Q: What does r2SCAN give for rhombohedral LaGaO3 (space group R-3c) (remark: without LO-TO splitting)?
A: The top zone-centre optical mode is 719 cm^-1.

Task: estimate the r2SCAN+rVV10 result for NaTmTi2O6 (space group Pmn21) (remark: without LO-TO splitting).
Answer: top zone-centre optical mode 811 cm^-1

Task: estimate the r2SCAN+rVV10 result for AgSb5S8 (space group P-1) (remark: without LO-TO splitting).
Answer: top zone-centre optical mode 331 cm^-1

Task: estimate the r2SCAN+rVV10 result for BaSrNBr (space group R-3m) (remark: without LO-TO splitting).
Answer: top zone-centre optical mode 430 cm^-1

Q: What does r2SCAN give for ScAlO3 (space group C2/m) (remark: without LO-TO splitting)?
A: The top zone-centre optical mode is 789 cm^-1.

Q: What does r2SCAN give for α-Sr2V2O7 (remark: without LO-TO splitting)?
A: The top zone-centre optical mode is 948 cm^-1.

Task: estimate the r2SCAN result for Zr7TiO16 (space group P1) (remark: without LO-TO splitting).
Answer: top zone-centre optical mode 741 cm^-1

Task: estimate the r2SCAN result for double perovskite Ba2InNbO6 (remark: without LO-TO splitting).
Answer: top zone-centre optical mode 797 cm^-1